{"formula": "Ba2Ag4Zn2SiGe", "sg": "Pmn21, orthorhombic", "case": "(2+2) SL", "xc": "PBEsol", "DOS near E_F (about ±0.4 eV) [states/eV per atom]": 0.374}
{"formula": "Ce2Au2SiGe", "sg": "P3m1", "case": "1 + 1 superlattice", "xc": "PBEsol", "volume per atom [Å³ per atom]": 21.5}
{"formula": "Cu2C2N2SeS", "sg": "P3m1, trigonal", "case": "(2+2) SL", "xc": "HSE06", "calculated bandgap energy [eV]": 3.00}
{"formula": "intermetallic Ca2PdIrIn", "sg": "Pmmn, orthorhombic", "case": "(2+2) SL", "xc": "r2SCAN", "mass density [g cm⁻³]": 7.254, "⟨d_NN⟩ [Å]": 2.807, "lattice parameter a [Å]": 4.353, "length of lattice vector b [Å]": 5.877, "cell parameter along the c axis [Å]": 17.67, "Ir–neighbour distance averaged over the 3 closest atoms [Å]": 2.669}
{"formula": "intermetallic WPd4", "sg": "I4/m, tetragonal", "xc": "HSE06", "remark": "doubtful: it includes the strain energy of another functional's geometry", "formation energy per atom [eV atom⁻¹]": -0.13}
{"formula": "Cs2AuCuTeSe", "sg": "Cm, monoclinic", "case": "(1+1) SL", "xc": "r2SCAN+D4", "m_h* (harmonic average over directions) [m₀]": 0.469}
{"formula": "TiRhNi4", "sg": "F-43m", "xc": "r2SCAN", "mass density [g cm⁻³]": 9.070, "⟨d_NN⟩ [Å]": 2.445, "lattice parameter a [Å]": 6.560, "Ni–neighbour distance averaged over the 6 closest atoms [Å]": 2.319}
{"formula": "MgZnC (magnesium zinc carbide)", "sg": "F-43m, cubic", "case": "(1+1) SL", "xc": "PBEsol+D3", "remark": "doubtful", "effective mass of electrons [m₀]": 0.09}
{"formula": "MgSc2O", "sg": "R-3m", "xc": "HISS", "volume per atom [Å³ per atom]": 17.1}
{"formula": "Ag2ScInS4", "sg": "I-4", "case": "1 + 1 superlattice", "xc": "r2SCAN", "volume per atom [Å³ per atom]": 24.4}
{"formula": "CdSnSe (cadmium tin selenide)", "sg": "Cmme, orthorhombic", "xc": "r2SCAN", "DOS near E_F (about ±0.4 eV) [states/eV per atom]": 0.207}
{"formula": "intermetallic Ti6AlSn", "sg": "P-6m2, hexagonal", "case": "(1+1) SL", "xc": "PBEsol", "DOS near E_F (about ±0.4 eV) [states/eV per atom]": 1.108, "Hill shear modulus [GPa]": 36.61, "Hill-averaged Young's modulus [GPa]": 100.0, "highest Gamma-point phonon wavenumber of the calculated cell [1/cm]": 289.8, "Poisson's ratio (Hill)": 0.366, "polycrystalline P-wave velocity [km s⁻¹]": 5.688}
{"formula": "FeRuAlP (iron ruthenium aluminum phosphide)", "sg": "Pmm2, orthorhombic", "case": "(1+1) SL", "xc": "PBEsol", "mass density [g cm⁻³]": 6.970, "⟨d_NN⟩ [Å]": 2.319, "lattice parameter a [Å]": 2.868, "length of lattice vector b [Å]": 5.003, "cell parameter along the c axis [Å]": 7.135, "P–neighbour distance averaged over the 8 closest atoms [Å]": 2.358}
{"formula": "intermetallic Co2Cu", "sg": "I4/mmm, tetragonal", "xc": "OFR2", "DOS near E_F (about ±0.4 eV) [states/eV per atom]": 0.845, "spin polarisation of the electronic states near the Fermi level [%]": -61.84, "maximum site-projected spin moment [μB]": 1.612}
{"formula": "Y6Ga2CN", "sg": "P4/mmm, tetragonal", "case": "(1+1) SL", "xc": "LDA", "DOS near E_F (about ±0.4 eV) [states/eV per atom]": 0.329}
{"formula": "K6OSeS", "sg": "P3m1, trigonal", "case": "(1+1) SL", "xc": "mBJ", "threshold energy for strong absorption (10 per micrometer) [eV]": 5.276, "reflectance at 589 nm [%]": 7.126, "RI at 589 nm": 1.728, "589 nm extinction coefficient": 0.000, "RI at 193 nm": 2.539, "193 nm extinction coefficient": 0.970}
{"formula": "intermetallic Pt2Ag", "sg": "P-3m1, trigonal", "xc": "HSE06", "c33 [GPa]": 278.9, "c44 [GPa]": 27.91, "Poisson's ratio (Hill)": 0.364, "polycrystalline P-wave velocity [km s⁻¹]": 4.011, "polycrystalline shear wave velocity [km s⁻¹]": 1.856, "Debye characteristic temperature from elastic data [K]": 248.3}
{"formula": "MnPtSe2S2", "sg": "P2/m", "case": "4 + 4 superlattice", "xc": "r2SCAN+rVV10", "volume per atom [Å³ per atom]": 20.1}
{"formula": "SrCoPdGa", "sg": "Pmm2", "case": "1 + 1 superlattice", "xc": "MACE-MPA-0 (machine-learned potential)", "bulk modulus [GPa]": 41}
{"formula": "PdPt2NiGe2 (palladium platinum nickel germanide)", "sg": "P3m1, trigonal", "xc": "r2SCAN", "DOS near E_F (about ±0.4 eV) [states/eV per atom]": 0.337}
{"formula": "intermetallic IrRh2Al3", "sg": "P4/mmm, tetragonal", "xc": "HSE06", "volume per atom [Å³ per atom]": 13.1}
{"formula": "Sb2S2Te", "case": "sheet, two layers, turned 180°, S over S", "xc": "HSE12s", "calculated bandgap energy [eV]": 1.37}
{"formula": "Sb2SSe2", "case": "sheet, two layers, turned 180°, Se over S", "xc": "HSE03", "calculated minimum vertical band gap [eV]": 0.662}
{"formula": "GaTeSiAs", "case": "atomically thin sheet, 2L, parallel, top-layer Te over bottom-layer Si", "xc": "r2SCAN+D3(BJ)", "remark": "doubtful", "electron affinity χ [eV]": 4.58}